First-principles data

intermetallic BaSrZn2 (R3m), point defect Ba_Sr^0, supercell size: 28 atoms | r2SCAN | D(E) averaged from about 0.4 eV below to about 0.4 eV above E_F 0.937 states/eV per atom
intermetallic LaScGa6 (P4/mmm), point defect V_Sc^0, supercell size: 32 atoms | HSE06 | D(E) averaged from about 0.4 eV below to about 0.4 eV above E_F 0.387 states/eV per atom
LaNbSi3 (lanthanum niobium silicide) (P63/mmc), point defect Sr_La, 1 out of 6 | r2SCAN | D(E) averaged from about 0.4 eV below to about 0.4 eV above E_F 0.403 states/eV per atom
Ba2Pd6CuP (R-3m) | PBEsol | D(E) averaged from about 0.4 eV below to about 0.4 eV above E_F 0.401 states/eV per atom
MAX-phase Ti2GaC, point defect B_C, 1 out of 8 | PBEsol | D(E) averaged from about 0.4 eV below to about 0.4 eV above E_F 0.413 states/eV per atom
NbMo3Se4Te4 (P3m1) | MS0 | D(E) averaged from about 0.4 eV below to about 0.4 eV above E_F 0.331 states/eV per atom
L10 CoNi, point defect V_Co^0, supercell size: 32 atoms | PBEsol | D(E) averaged from about 0.4 eV below to about 0.4 eV above E_F 1.174 states/eV per atom | spin polarisation near the Fermi level -67.92 % | total spin magnetic moment of the cell 35.78 Bohr magnetons | maximum local spin moment 1.729 Bohr magnetons
YGa5Al (P4/mmm) | HSE06 | D(E) averaged from about 0.4 eV below to about 0.4 eV above E_F 0.330 states/eV per atom
intermetallic RuCoNi (I4mm), point defect Zn_Ni, 1 out of 9 | r2SCAN | D(E) averaged from about 0.4 eV below to about 0.4 eV above E_F 1.121 states/eV per atom | spin polarisation near the Fermi level -19.51 % | total spin magnetic moment of the cell 28.17 Bohr magnetons | maximum local spin moment 1.998 Bohr magnetons
intermetallic Ti3Ni (Imm2) | PBEsol | D(E) averaged from about 0.4 eV below to about 0.4 eV above E_F 1.182 states/eV per atom
Fe3PtN (iron platinum nitride) (R-3m) | PBEsol | D(E) averaged from about 0.4 eV below to about 0.4 eV above E_F 0.915 states/eV per atom | spin polarisation near the Fermi level -47.60 % | maximum local spin moment 2.360 Bohr magnetons
Y7Ga3N2 (P2/m), Hg substituting for Ga (12-fold site), 1 in 6 | r²SCAN+SOC | D(E) averaged from about 0.4 eV below to about 0.4 eV above E_F 0.412 states/eV per atom